Computed values

Q: What does optB88-vdW//r²SCAN+rVV10 give for the reaction Ru(dmbd)(CO)3 → Ru(CO)3* + dmbd* (Ru(dmbd)(CO)3 = tricarbonyl(2,3-dimethylbutadiene)ruthenium) at a full inhibitor layer of butanethiol (bound by BuSH → C4H9S* + ½ H2; 5.6 per nm²), less one molecule per cell, on bare TiN(100) surface (in-plane cell area 1.78 nm²) (remark: not checked against measurements; from a constrained structure, not a true saddle; the inhibitors move aside, over an unknown barrier; the reference layer relaxed to a lower form)?
A: The transition-state energy (relative to the separated reactants) is 4.24 eV and the shift of the transition-state energy by the inhibitor (inhibited less uninhibited surface, each at its best site) is 5.16 eV.

Q: What does r²SCAN-D4//ωB97X-D3(BJ) give for the gas-phase ion-pair formation e⁻ + AlMePh → AlMe⁺ + Ph⁻ + e⁻ (remark: not checked against measurements)?
A: The thermochemical threshold energy at 0 K is 9.12 eV.

Q: What does r²SCAN+rVV10 give for t-phase HfO2 (P42/nmc) with 6.25 cation % Sr filled layer by layer into adjacent cation planes stacked along [010] of the polar phase and compensating vacancies at 3.12% of the O positions (unstrained Hf30Sr2O62 supercell) (remark: not checked against measurements; the tetragonal cell is distorted, and is tetragonal only on average)?
A: The shortest edge of the pseudocubic cell is 5.100 Å, the middle edge of the pseudocubic cell is 5.113 Å and the longest edge of the pseudocubic cell is 5.113 Å.

Q: What does r²SCAN give for a Ga atom (bonded to 5 O; 3.04 Å from the defect) at interstitial H (charge -1; as a hydroxyl; nearest metals Zn at 2.5 Å, Zn at 2.5 Å, Zn at 2.6 Å, Zn at 2.8 Å and Zn at 3.0 Å) in a-InGaZnO (In:Ga:Zn = 1:3:6) (remark: not checked against measurements; a learned potential made the glass; it may ionize in a larger cell; metals trap two of the electrons, and in HSE06 such forms are almost never as stable as charge +1; without the cell's charged background, about 0.2 eV higher per unit of positive charge; with the core hole its sign may differ)?
A: The initial-state Ga 1s binding-energy shift (relative to its element's mean in the defect-free film) is 0.11 eV and the initial-state Ga 1s binding-energy shift (relative to the same atom without the defect) is 0.12 eV.

Q: What does optB88-vdW//r²SCAN+rVV10 give for the reaction [C6H17N2Si]* + Mo(MeCp)(CO)2(NO) → [C6H17N2Si]Mo(MeCp)(CO)(NO)* + CO (Mo(MeCp)(CO)2(NO) = dicarbonyl(methylcyclopentadienyl)(nitrosyl)molybdenum) at a full inhibitor layer of bis(dimethylamino)dimethylsilane (bound by SiMe2(NMe2)2 → SiC6H17N2* + ½ H2; 2.0 per nm²) on clean (110) surface of molybdenum (in-plane cell area 1.54 nm²) (remark: not checked against measurements)?
A: The reaction energy (from the separated reactants to the adsorbed products) is 0.83 eV.

Task: estimate the rev-vdW-DF2//r²SCAN+rVV10 result for EtOH adsorbed on fluorinated monoclinic HfO2(001), with 7.6 bridging F per nm² (molecular adsorbate, areal density 0.95 nm⁻²) (remark: not checked against measurements; one of several forms of this termination; the surface is metastable, as it has a lower form).
Answer: adsorption energy (negative if bound) -1.40 eV

Task: estimate the PBE0-D3(BJ)//ωB97X-D3(BJ) result for the gas-phase dissociative electron attachment e⁻ + S(OH)(OEt) → S(OH) + OEt⁻ (remark: not checked against measurements).
Answer: thermochemical threshold energy at 0 K 1.12 eV

Task: estimate the r²SCAN-D4/SMD//B3LYP-D4 with 12 explicit outer waters result for the acid dissociation [MoO2(H2PO4)(OH)(H2O)2] ⇌ [MoO2(HPO4)(OH)(H2O)2]⁻ + H⁺ in water (ligand, in any protonation state: phosphate) (remark: the same calculation in ωB97M-V/SMD missed its lab check; the method's mean absolute error on like measurements is 2.6 log units).
Answer: pKa at 25 °C -0.8

Q: What does r²SCAN give for a Zn atom (with a share of the trapped electrons; neighbours O at 1.99, 2.02 and 2.15 Å; nearest metal Ga at 2.44 Å; 2.67 Å from the defect) at an O vacancy holding one H (charge -1; as H on metal; the missing O was bonded to 2 In and 1 Zn; nearest metals In at 2.0 Å, In at 2.1 Å, Zn at 2.7 Å, Zn at 3.5 Å and In at 3.6 Å) in low-density amorphous InGaZnO4 (5.53 g/cm³) (remark: a learned potential made the glass; it may ionize in a larger cell; metals trap two of the electrons, and in HSE06 such forms are almost never as stable as charge +1)?
A: The gain of s electrons in the atom's sphere (relative to the same atom without the defect) is 0.08.

Q: What does r²SCAN give for an interstitial C atom in beta-gallia (charge state 0, at the O site coordinated by 3 Ga at 1.84–1.94 Å) (remark: such values missed their lab check)?
A: The initial-state O 1s binding-energy shift from the perfect crystal (one atom 1.3 Å from the defect's centre) is 1.35 eV, the initial-state O 1s binding-energy shift from the perfect crystal (mean over 2 atoms 2.8 Å from the defect's centre, the 3rd highest in value of 3 sorts there) is -0.14 eV, the initial-state O 1s binding-energy shift from the perfect crystal (one atom 2.8 Å from the defect's centre, the 2nd highest in value of 3 sorts there) is -0.01 eV, the initial-state O 1s binding-energy shift from the perfect crystal (one atom 2.8 Å from the defect's centre, the highest in value of 3 sorts there) is 0.18 eV, the initial-state O 1s binding-energy shift from the perfect crystal (one atom 2.9 Å from the defect's centre) is -0.06 eV and the initial-state O 1s binding-energy shift from the perfect crystal (one atom 3.0 Å from the defect's centre, the lower in value of 2 sorts there) is 0.03 eV.

Task: estimate the RPBE-D3//r²SCAN+rVV10 result for OH adsorbed on bare hexagonal La2O3(0001) (molecular adsorbate, areal density 0.83 nm⁻²) (remark: not checked against measurements).
Answer: adsorption energy (negative if bound) -1.44 eV

Q: What does ωB97M-V//ωB97X-D3(BJ) give for the process MoSCl3(g) + e⁻ → MoSCl2(g) + Cl⁺(g) + 2e⁻ (remark: not checked against measurements)?
A: The thermochemical threshold energy at 0 K is 16.26 eV.

Q: What does LAK + Boltzmann transport give for bcc Mo(211) capped with a thin melt-quenched SiC layer (overlayer of 44 atoms/nm², configurational average (n = 2), 146 Å² surface supercell) (remark: the same calculation in r2SCAN missed its lab check; a learned potential made the layer)?
A: The diffuseness 1 - p of electron scattering (share of drift momentum lost, 0 if specular) is 0.727, the added resistivity times thickness per surface of a thick film (averaged over current directions) is 8.62 μΩ cm nm, the added resistivity times thickness per surface of a thick film (current along [1-1-1]) is 7.36 μΩ cm nm and the added resistivity times thickness per surface of a thick film (current along [01-1]) is 9.89 μΩ cm nm.

Task: estimate the r²SCAN result for the fcc Ir(111)/S/fcc Ir(111) junction with 3.5 S atoms per nm² (stack order from bottom to top, close-packed directions parallel, twin-related electrodes) (remark: an idealized interface).
Answer: net Bader charge per area of the S -0.8 e/nm²

Task: estimate the scalar-relativistic Hartree-Fock result for the isolated neutral H–Sc diatomic system (lowest electronic state found, unrestricted calculation) (remark: unlike r2SCAN's).
Answer: net number of unpaired spins (0.05 Å apart) 2, net number of unpaired spins (0.07 Å apart) 2, net number of unpaired spins (0.1 Å apart) 2, net number of unpaired spins (0.125 Å apart) 2, net number of unpaired spins (0.2 Å apart) 0.00 and net number of unpaired spins (0.25 Å apart) 0.00

Q: What does r²SCAN give for carbon (C) [Fd-3m, #227] (uniaxial strain ⊥ (100), zero transverse strain)?
A: The longitudinal modulus (at small strain) is 1116 GPa.